Formula  Case  Method  Remark  2D stress in the armchair direction (tensile positive) [N/m]  2D stress in the zigzag direction (tensile positive) [N/m]
monolayer of SnSe isostructural with SnS  -2% in-plane biaxial strain, relaxed starting from a polar phase  r²SCAN  not checked against measurements  -0.74  -1.23